Computed values

r2SCAN+rVV10 predicts that VCp2 adsorbed on α-cristobalite SiO2(101) with 4.9 single silanols per nm² (coverage 0.61 per nm², intact) (remark: this method missed its lab check) has an adsorption energy (negative if bound) of -0.71 eV.
r2SCAN-D4//ωB97X-D3(BJ) gives the Mo(CO)(PF3) + CO dissociation channel of the isolated Mo(CO)2(PF3) molecule (remark: not checked against measurements; a ground state's spin is unsure) a bond dissociation energy at 0 K of 2.90 eV.
PBEsol + a Boltzmann size-effect model predicts that CuBe2 (#227) (averaged over orientations, single crystal with fully diffuse surfaces) (remark: not checked against measurements; its bulk resistivity comes from a calculation that missed its lab check) has a thin-film resistivity at 295 K (5 nm thick) of 16.2 μΩ cm, a thin-film resistivity at 295 K (10 nm thick) of 11.1 μΩ cm, a thin-film resistivity at 295 K (20 nm thick) of 8.19 μΩ cm and a thin-film resistivity at 295 K (50 nm thick) of 6.27 μΩ cm.
ωB97M-V/SMD//B3LYP-D4 gives the Si-Ge bond-breaking step in wet etching of SiGe (modeled by the SiH(GeH3)(SiH3)-GeH3 cluster) by liquid water (3 further explicit waters, in pure water, associative path) (remark: this method missed its lab check; no saddle was found, so a constrained structure stands in for it) a Gibbs energy of the second transition state relative to the separated reactants (Si-Ge breaks, 25 °C) of 121.3 kJ/mol.
r2SCAN+rVV10 predicts that tricarbonyl(2,3-dimethylbutadiene)ruthenium adsorbed on a full inhibitor layer of ethanol (bound by EtOH → C2H5O* + ½ H2; 6.7 per nm²) on bare TiN(100) surface (1.78 nm² cell) (remark: not checked against measurements) has a molecular adsorption energy (negative if bound) of -0.44 eV.
LAK on r2SCAN geometries predicts that a Ga atom (bonded to 4 O; 3.58 Å from the defect) at an O vacancy (charge 0; the missing O was bonded to 1 In and 2 Zn; nearest metals Zn at 1.7 Å, Zn at 1.7 Å, In at 2.5 Å, Ga at 3.6 Å and Zn at 3.6 Å) in a-InGaZnO4 obtained at a quenching rate of 270 K ps⁻¹ (remark: such values missed their lab check; a learned potential made the glass) has a quadrupole coupling C_Q of ⁷¹Ga of -9.3 MHz.
r2SCAN+rVV10 predicts that Ca/V co-substituted wurtzite AlN with cation-site fractions of 4.17% Ca and 2.08% V (stress-free, one quasi-random Al45Ca2VN48 cell, single domain) (remark: this method missed its lab check) has a piezoelectric constant d33 of 6.1 pm/V, a piezoelectric constant d31 of -2.5 pm/V, a piezoelectric constant d15 of -2.8 pm/V and a piezoelectric constant d33,f of a clamped film (along c) of 4.48 pm/V.
HISS gives a Si vacancy in zircon-type HfSiO4 (net spin 1 μB at charge -3 and 0 μB at charge -4, in a metastable form at charge -4) (remark: one charge is never the lowest (negative U); such barriers missed their lab check, and real ones can be far lower) a classical capture barrier from the configuration-coordinate curves (electron capture at charge -3) of 1.11 eV, a Marcus capture barrier (electron capture at charge -3) of 0.95 eV and a Marcus capture barrier (hole capture at charge -4) of 0.56 eV.
r2SCAN+rVV10 predicts that cleavage fracture on (0001) planes in Sb2Te3 (#166) (tetradymite structure, cut between atomic planes 2.98 Å apart, with Te outermost on both sides) (remark: not checked against measurements) has a relaxed work of separation (both faces together, in the 1×1 cell) of 0.322 J/m², a rigid work of separation (both faces together, unrelaxed) of 0.323 J/m², a peak traction (in rigid separation) of 1.31 GPa and an opening at the peak traction of 0.96 Å.
DFT (r2SCAN) predicts that an O atom (bonded to 2 In and 1 Ga; to 2 In, 1 Ga and 1 Zn without the defect; 3.08 Å from the defect) at interstitial H (charge -1; as a hydroxyl; nearest metals Ga at 2.4 Å, In at 2.7 Å, In at 2.9 Å, Zn at 2.9 Å and In at 3.1 Å) in In-Ga-Zn oxide (amorphous, 2:1:1 metal atomic ratio) (remark: such values missed their lab check; a learned potential made the glass; the structure isn't a minimum in HSE06; it may ionize in a larger cell; metals trap two of the electrons, and in HSE06 such forms are almost never as stable as charge +1; includes a lasting rearrangement of the glass) has a quadrupole coupling C_Q of ¹⁷O of 4.37 MHz and a field-gradient asymmetry η of 0.69.
DFT (PBEsol) gives Ti-substituted Pca2₁ ZrO2, 6.25% of cation sites ((001) film at -2% biaxial strain, one quasi-random Zr30Ti2O64 cell, single domain, axis 1 the long one and 3 along the polarization as counted from fluorite) (remark: not checked against measurements) an elastic constant C11 of 424 GPa, an elastic constant C22 of 376 GPa, an elastic constant C33 of 389 GPa, an elastic constant C23 of 142 GPa, an elastic constant C13 of 131 GPa and an elastic constant C12 of 187 GPa.
harmonic transition-state theory on rev-vdW-DF2 predicts that the elementary step Al(CH3)2* + TaCl5* → Al(CH3)2Cl* + TaCl4* on Al-terminated Al3Ta(110) (remark: this method missed its lab check on barriers) has a log10 of the forward rate constant in s⁻¹ (200 °C, per site at unit coverages) of 12.1, a log10 of the forward rate constant in s⁻¹ (300 °C, per site at unit coverages) of 12.1 and a log10 of the forward rate constant in s⁻¹ (400 °C, per site at unit coverages) of 12.1.